monoclinic C₅H₁₃Cl₃N₂Zn [P2₁, No. 4]; DFT-LDA; effective mass of electrons 1.11 mₑ